DFT results

compound & space group & system & theory & remark & result \\
\hline
single Mo adatom on Mo(110), with half a layer of O in threefold hollows (2×1) & - & - & r²SCAN+rVV10 & this method missed its lab check on barriers; the adatom is metastable, as it's lower once it enters or rearranges the surface; it may sink or react before it hops & ΔE_hop, easy direction 0.823 eV; activation energy for adatom hopping in the second easiest direction 1.138 eV \\
amorphous InGaZnO4 of low density (5.24 g/cm³) & - & Zn atom (bonded to 4 O; 3.28 Å from the defect) at an O vacancy (charge +2; the missing O was bonded to 3 In and 1 Zn; nearest metals In at 2.4 Å, In at 2.6 Å, Zn at 2.8 Å, In at 3.2 Å and Zn at 3.3 Å) & HSE06 on r²SCAN geometries & such values missed their lab check; a learned potential made the glass; includes a lasting rearrangement of the glass & ⁶⁷Zn quadrupole coupling constant (C_Q) -21.9 MHz \\
gas-phase reaction GaMe2(CH2tBu) → GaMe2 + CH2tBu & - & - & a collision-limit estimate on r²SCAN-D4//PBE0-D3(BJ) & not checked against measurements & upper bound on log10(k∞/s⁻¹) at 200 °C -11.0; upper bound on log10(k∞/s⁻¹) at 300 °C -5.7; upper bound on log10(k∞/s⁻¹) at 400 °C -1.9 \\
hydrolysis of the Si–F bond of Si(OH)2F-F in water & - & pure water, 3 explicit water molecules added, via the associative pathway & ωB97M-V/SMD//B3LYP-D4 & this method missed its lab check; the change with temperature is unreliable & Gibbs free energy of activation ΔG‡ at 80 °C for the greatest climb from the reactants or any previously reached minimum 56.3 kJ/mol; log10 of the pseudo-first-order Eyring rate constant per bond in s⁻¹ at 80 °C in pure water 4.5; Gibbs free energy of activation ΔG‡ at 160 °C for the greatest climb from the reactants or any previously reached minimum 70.3 kJ/mol; log10 of the pseudo-first-order Eyring rate constant per bond in s⁻¹ at 160 °C in pure water 4.5 \\
the aqueous cleavage of the Ge-Cl bond of Ge(OH)3-Cl by acid hydrolysis with H3O⁺ & - & 3 further explicit waters, etchant at 1 mol/L, associative path & ωB97M-V/C-PCM//B3LYP-D4 & this method missed its lab check; the change with temperature is unreliable; probably too high, as the hydronium must stay beside the bond & log10 of the per-bond transition state theory rate in s⁻¹ at 80 °C in 1 M etchant -2.2; log10 of the per-bond transition state theory rate in s⁻¹ at 160 °C in 1 M etchant -1.5 \\
β-Si3N4(0001) with surface densities of 6.0 nm⁻² for NH2 and 6.0 nm⁻² for NH & - & band of the N-H stretch of hydrogen-bonded NH bonded to two Si (one mode per cell) at the reacting site after the step N-H* + SiMe3(NMe2) → N-SiMe2(NMe2)* + CH4, 1.5 nm² supercell & r²SCAN+rVV10 & not checked against measurements; the product may have lower forms & integrated IR absorption intensity per cell, polarised along the surface normal 43 km/mol \\
the gas-phase ligand exchange Si(OCH3)4 + BH3 → SiH(OCH3)3 + BH2OCH3 & - & - & transition-state theory with Eckart tunneling on PW6B95-D3(BJ)//ωB97X-D3(BJ) & not checked against measurements; overstated, as the saddle lies below the reactants & log₁₀[k_∞(100 °C)/(cm³ molec⁻¹ s⁻¹)] -14.4; log₁₀[k_∞(200 °C)/(cm³ molec⁻¹ s⁻¹)] -14.3; log₁₀[k_∞(300 °C)/(cm³ molec⁻¹ s⁻¹)] -14.2; log₁₀[k_∞(400 °C)/(cm³ molec⁻¹ s⁻¹)] -14.0 \\
an interstitial O2 molecule in amorphous In2O3 & - & charge -2, as a peroxide ion, with O bonded to In at 2.17 Å, In at 2.29 Å, and O bonded to In at 2.19 Å, In at 2.32 Å & r²SCAN & a learned potential made the glass; in a larger cell the conduction band may take its electrons & internuclear separation of the bonded O–O pair 1.484 Å; ω_max of the defect (harmonic, host fixed) 864 cm-1; mean Bader charge on those oxygen atoms -0.72 e \\
gaseous GaMe(NHMe) & - & name: methyl(methylamido)gallium & ωB97M-V//ωB97X-D3(BJ) & - & gallium 4p content of the orbital vacated by vertical electron removal 38 %; gallium 4s content of the orbital vacated by vertical electron removal 28 %; carbon 2p content of the orbital vacated by vertical electron removal 16 %; fraction of the orbital vacated by vertical ionization not spanned by the occupied free-atom shells 7 %; root-mean-square (RMS) radius of the orbital from which the electron is removed in vertical ionization 1.8 Å \\
single adatom of Cu on Ta(110) with one quarter of its top-layer sites taken by Ga & - & - & transition-state theory on RPBE with r²SCAN+rVV10's prefactor & not checked against measurements; the added element's arrangement is assumed; the prefactor is assumed, and may be tenfold off & rate constant k_ex(25 °C) per path for exchange with a surface atom 1.2 s⁻¹; rate constant k_ex(100 °C) per path for exchange with a surface atom 390 s⁻¹; rate constant k_ex(250 °C) per path for exchange with a surface atom 280000 s⁻¹; rate constant k_ex(400 °C) per path for exchange with a surface atom 1.1e+07 s⁻¹ \\
gas-phase reaction ReCp(CO)3 → ReCp(CO)2 + CO & - & - & a collision-limit estimate on r²SCAN-D4//PBE0-D3(BJ) & not checked against measurements & upper bound on log10(k∞/s⁻¹) at 200 °C -16.5; upper bound on log10(k∞/s⁻¹) at 300 °C -10.6; upper bound on log10(k∞/s⁻¹) at 400 °C -6.4 \\
dissociative electron ionisation of an isolated La(OH)3 molecule into La(OH)2⁺, neutral OH and 2 outgoing electrons & - & - & ωB97M-V//ωB97X-D3(BJ) & not checked against measurements & thermochemical onset at 0 K 10.13 eV \\
Si0.5Ge0.5(100), with OH on each dimer's Si and H on its Ge, on alternate sides of the row & - & surface O atom (bonded to H and Si; level with the surface's top heavy atom; one of 4 alike) & r²SCAN on r²SCAN+rVV10 geometries & one random arrangement of the alloy & Bader atomic charge q(O) in the electronic ground state -1.44 e; final-state partial charge on O from Bader analysis, including the charge of the core hole -0.90 e; difference between the highest and lowest initial-state O 1s shifts of like atoms 0.07 eV \\
process e⁻ + Ru(PF3)4 → Ru(PF3)3⁻ + PF3 (DEA, gas phase) & - & - & r²SCAN-D4//ωB97X-D3(BJ) & not checked against measurements & thermochemical onset at 0 K -0.65 eV \\
rutile tin(IV) oxide & - & substitutional silver on the tin site (Ag_Sn), charge +1, atom: Sn with 6 O at 2.05 to 2.08 Å, 3.2 Å from the defect & PBEsol ΔSCF on r²SCAN geometries & such values missed their lab check, which had only other elements & Sn 3d binding energy shift with respect to the pristine bulk 0.23 eV \\
amorphous SiO2 with 4.1 OH per nm² & - & reaction C7H18NO2Si* + H* → C3H9N + C4H10O2Si* at a full inhibitor layer of (3-aminopropyl)triethoxysilane (bound by APTES + H* → SiC7H18NO2* + C2H6O; 1.4 per nm²), 1.45 nm² cell & HSE06-D3(BJ)//r²SCAN+rVV10 & r2SCAN+rVV10 missed its lab check on layers' densities and losses; a higher saddle may lie on the way; one patch of a glass that a learned potential made; the saddle covers only part of the step; the slab has a lower form & barrier height 2.63 eV \\
NH2 adsorbed on Ru(0001) precovered with 2.0 tmm per nm² & - & 1.02 nm² cell, tmm: trimethylenemethane & RPBE//rev-vdW-DF2 & the same calculation in rev-vdW-DF2 missed its lab check on clean surfaces & formation energy with NH3(g) and H2(g) as reference states -0.03 eV; change in E_ads with respect to the pristine surface (positive = less strongly bound) 0.15 eV \\
SiF4 adsorbed on hydroxylated hexagonal La2O3(0001) with 10.0 OH per nm² & - & molecularly adsorbed at 0.83 per nm² & r²SCAN+rVV10 & one of several forms of this termination; the surface is metastable, as it has a lower form; a bond of the surface opens & E_def,surf 1.33 eV; ΔE_def of the adsorbate 3.79 eV; ΔE_int of the deformed adsorbate and slab -7.67 eV; ΔE_c,nl on adsorption (nonlocal dispersion term) -0.34 eV; ΔZPE of adsorption 0.02 eV; harmonic wavenumber of the highest-frequency adsorbate mode 938 cm-1 \\
layered hexagonal AlN (layers constrained to be planar) doped with 12.5% Be on the cation sublattice and charge-compensated by 4.17% vacancies on the N sublattice & - & fully relaxed, single Al42Be6N46 SQS & r²SCAN+rVV10 & not checked against measurements & energy relative to the wurtzite-type (B4) structure 203.8 meV per formula unit \\
4H-carborundum & - & interstitial nitrogen atom (N_i), M_tot = 0 μ_B at q = +1, M_tot = 1 μ_B at q = 0 & HISS & such values missed their lab check & energy released on relaxing charge state +1 from the equilibrium geometry of charge state 0 to its own 0.51 eV; Huang–Rhys factor for lattice relaxation after the charge-state change 0 → +1, evaluated in charge state +1 6.0; effective vibrational quantum ħΩ at charge +1 along the generalized coordinate Q between charge states +1 and 0 79 meV; energy released on relaxing charge state 0 from the equilibrium geometry of charge state +1 to its own 0.54 eV; Huang–Rhys factor for lattice relaxation after the charge-state change +1 → 0, evaluated in charge state 0 6.2; effective vibrational quantum ħΩ at charge 0 along the generalized coordinate Q between charge states +1 and 0 83 meV \\
monoclinic hafnium(IV) oxide & P21/c & substitutional titanium on the hafnium site (Ti_Hf), charge -1, spin 1/2, about C1 symmetry, nucleus: O with 1 Ti at 2.03 Å and 2 Hf at 2.03 to 2.09 Å, 2.03 Å from the atom with the most spin & PBEsol on HSE06 geometries & - & ¹⁷O A_iso 4.96 MHz; ¹⁷O dipolar hyperfine coupling T (A∥ = a_iso + 2T) -1.86 MHz; ¹⁷O nuclear quadrupole coupling e²Qq/h -1.08 MHz; site spin magnetisation (Voronoi-cell integration) 0.015 electrons \\
Si(100)-(2×1):H with one H per dimer atom & - & reaction Ru(dmbd)(CO)3 → Ru(dmbd)(CO)2* + CO (Ru(dmbd)(CO)3 = tricarbonyl(2,3-dimethylbutadiene)ruthenium), 1.18 nm² periodic slab, gas held at 10 Pa & transition-state theory on r²SCAN+rVV10 & this method missed its lab check on sticking probabilities; with estimated vibrations & log10 of the net rate per site in s⁻¹ at 150 °C, for this reaction in the absence of competing ones -14.4; log10 of the net rate per site in s⁻¹ at 250 °C, for this reaction in the absence of competing ones -11.7; log10 of the net rate per site in s⁻¹ at 350 °C, for this reaction in the absence of competing ones -9.8; log10 of the net rate per site in s⁻¹ at 450 °C, for this reaction in the absence of competing ones -8.4 \\
aqueous-phase B–F bond cleavage in [B(OH)F2-F]⁻ by H2O with assistance from HF & - & explicit solvation by 3 extra waters, 1 molar etchant, dissociative channel & PBE0-D3(BJ)/SMD//B3LYP-D4 & this method missed its lab check; rough, as its top isn't a saddle & Gibbs free energy of activation ΔG‡ at 25 °C for the greatest climb from the reactants or any previously reached minimum 81.5 kJ/mol; log10 of the per-bond transition state theory rate in s⁻¹ at 25 °C in 1 M etchant -1.5 \\
cobalt disilicide & Fm-3m & free-standing (111) slab, 1.23 nm thick,, 12-atomic-layer slab, Si-terminated on both sides, unrelaxed spacing of 0.77 Å to the subsurface Co layer, T = 300 K, transport along [10-1], projected onto atomic spheres & r²SCAN & - & layer-resolved ballistic conductance fraction (layer 1 from the top, Si plane) 4.1 %; layer-resolved ballistic conductance fraction (layer 2 from the top, Co plane) 21.2 %; layer-resolved ballistic conductance fraction (layer 3 from the top, Si plane) 2.9 %; layer-resolved ballistic conductance fraction (layer 4 from the top, Si plane) 2.2 %; layer-resolved ballistic conductance fraction (layer 5 from the top, Co plane) 17.3 %; layer-resolved ballistic conductance fraction (layer 6 from the top, Si plane) 2.4 % \\